Simulation summary

We ran DFT-PBEsol on Ta2O3N (space group Pn-3m) and found that its bulk modulus is 312 GPa. When orthorhombic ZrPo2Te3 (space group No. 63) is calculated with r²SCAN+D4, the bulk modulus is 21 GPa. We ran r²SCAN+U on β′-MoO3 (space group No. 14) and found that its bulk modulus is 35 GPa. When cubic Ta7Sb (space group No. 210) is calculated with DFT-r2SCAN, the bulk modulus is 194 GPa. We ran r²SCAN+U on triclinic WMoO6 (space group No. 2) and found that its bulk modulus is 38 GPa. When orthorhombic Pr2ZnGe4 (space group No. 62) is calculated with DFT-PBEsol, the bulk modulus is 79 GPa. We ran DFT-r2SCAN on tetragonal La2Hf2O5S2 (space group No. 139) and found that its bulk modulus is 131 GPa. When 2H-LiTaSe2 is calculated with r²SCAN+rVV10, the bulk modulus is 79 GPa.